trigonal YScInN3 (space group P3m1) / GGA-PBE (remark: doubtful) / harmonic mean of the directional hole effective masses: 0.435 m₀
Pt2Ga3 (space group P-3m1), Cd substituting for Ga (6-fold site), 11.1% Cd / r²SCAN / density of states within about 0.4 eV of the Fermi energy: 0.230 states/eV per atom
CoCu (space group P-6m2) / GGA-PBEsol / V/N: 11 Å³/atom
Ge2STe (space group R3m), (11-20) surface, 8.0 Å film / GGA-PBE / ionization potential (IP): 4.8 eV
rhombohedral MgZnO2 (space group R-3m), neutral V_Mg, in-plane biaxial strain of -1.6%, (0001) orientation (pseudocubic {111}), 28-atom simulation cell, elemental phases as reference / DFT-LDA (remark: doubtful) / energy of formation: 7.6 eV
Sn4S2TeSe, atomically thin sheet / DFT-LDA (remark: doubtful) / electron affinity χ: 3.9 eV
Ti2SiGe (space group C2/m), (100) surface, 6.5 Å film / GGA-PBE (remark: doubtful: it includes the strain energy of another functional's geometry) / γ_surf: 1.0 J/m2
Zn4TeSeS2 (space group P-42m) / Stillinger-Weber (force field) / transverse acoustic velocity v_T in polycrystalline form: 2.677 km/s / Debye temperature derived from elastic moduli: 314.2 K
monoclinic PdPt7Se8 (space group Pm) / GGA-PBEsol / V/N: 19 Å³/atom
Ca2ZrHfO6 (space group R3m) / LAK / calculated bandgap: 4.5 eV
monoclinic B2NAs (space group C2/m), (010) slab, slab thickness = 3.9 Å / r²SCAN (remark: doubtful: it includes the strain energy of another functional's geometry) / γ_surf: 1.2 J/m2
AlB5N6 (space group R3), neutral B vacancy (site 1 of 3), 48-atom cell, from the pure elements / GGA-PBEsol / energy of formation: 7.9 eV